Calculated properties

Compound	Symmetry	Functional	Result
Y2AuB2	Cmmm	r2SCAN meta-GGA	nearest-neighbour B–B distance 1.70 Å; distance between the nearest yttrium and boron atoms 2.65 Å; distance between the nearest yttrium and gold atoms 3.12 Å
Zr4RhZn	P4/mmm	r2SCAN meta-GGA	distance between the nearest zirconium and rhodium atoms 2.85 Å; distance between the nearest zirconium and zinc atoms 2.92 Å
MgZnAl2	I-4m2	r2SCAN meta-GGA	distance between the nearest magnesium and aluminum atoms 2.87 Å; distance between the nearest magnesium and zinc atoms 2.87 Å; distance between the nearest zinc and aluminum atoms 2.87 Å
Sr2Pd4Sb3P	P-4m2	r2SCAN meta-GGA	distance between the nearest palladium and phosphorus atoms 2.60 Å; distance between the nearest palladium and antimony atoms 2.60 Å; distance between the nearest strontium and antimony atoms 3.45 Å
Na3Ba(NO3)4	R32	r2SCAN meta-GGA	distance between the nearest nitrogen and oxygen atoms 1.25 Å; distance between the nearest sodium and oxygen atoms 2.32 Å; distance between the nearest barium and oxygen atoms 2.68 Å
BiInSn2Te5	Cmc21	r2SCAN+rVV10	distance between the nearest indium and tellurium atoms 2.75 Å; distance between the nearest tin and tellurium atoms 3.01 Å; distance between the nearest bismuth and tellurium atoms 3.05 Å
AgZnAsS3	Cc	r2SCAN meta-GGA	distance between the nearest arsenic and sulfur atoms 2.25 Å; distance between the nearest zinc and sulfur atoms 2.32 Å; distance between the nearest silver and sulfur atoms 2.54 Å
BaDy2Se4	Pnma	r2SCAN+rVV10	distance between the nearest dysprosium and selenium atoms 2.81 Å; distance between the nearest barium and selenium atoms 3.30 Å